Calculated properties

At the SOGGA11-X level, CCl2F3I in No. 64 shows a theoretical direct band gap of 5.323 eV.
At the r2SCAN level, AlIn5Sb6 in No. 157 shows a theoretical direct band gap of 0.341 eV.
At the PBEsol+U+SOC level, CaTiCl6 in No. 148 shows a theoretical direct band gap of 2.158 eV.
According to GLLB-SC, Al3GaP4S12Se4 in No. 1 ((001) in-plane biaxial strain of -1%) has a theoretical direct band gap of 3.681 eV.
According to LDA, Al2SeSCl2 in No. 6 ([010] axis strained uniaxially by -1.2%) has a theoretical direct band gap of 3.455 eV.
According to PBEsol, InTlBr6 in No. 148 has a theoretical direct band gap of 0.568 eV.
At the r2SCAN level, MnZrO3 in No. 161 ((0001) in-plane biaxial strain of -0.75%) shows a theoretical direct band gap of 2.854 eV.
At the HSE06+D3(BJ) level, C5H5BrClN in No. 29 shows a theoretical direct band gap of 4.095 eV.
At the GW (G0W0 from r²SCAN) level, InGa4PAs4 in No. 160 shows a theoretical direct band gap of 1.058 eV.
According to HISS, Ca4SbBr5 in No. 12 ([010] axis strained uniaxially by +3%) has a theoretical direct band gap of 2.667 eV.
According to HSE06, CsClF6 in No. 166 has a theoretical direct band gap of 4.690 eV and an optical transition energy (median) of 9.047 eV.
According to MGGAC, KLaTe4 in No. 125 has a theoretical direct band gap of 1.730 eV.
According to r2SCAN, Cu2CdSiSe4 in No. 121 has a theoretical direct band gap of 0.746 eV.
At the WC level, Hg3AsI3 in Pm shows a theoretical direct band gap of 0.271 eV.
According to HSEsol, orthorhombic ZnSiN2 in No. 33 has a theoretical direct band gap of 5.120 eV.
According to PBEsol, Na6AsPS8 in Pm has a theoretical direct band gap of 2.172 eV.